the tetragonal Ba1 Be1 Ho2 O5(111) surface in P4/mbm, no. 127 was studied in DFT-r2SCAN, where its surface energy equals 0.94 J/m2.